First-principles data

| Formula | Space group | System | Functional | Shortest Si-Si distance (among the unstrained crystal's neighbours, at the highest stress) [Å] | Longest Si-Si distance (among the unstrained crystal's neighbours, at the highest stress) [Å] |
|---|---|---|---|---|---|
| silicon | Fd-3m, cubic | under a constant hydrostatic pressure of 8 GPa, in shear on (111) along [11-2], other stresses relaxed, stress and strain counted from the hydrostatic state | r²SCAN | 2.29 | 2.34 |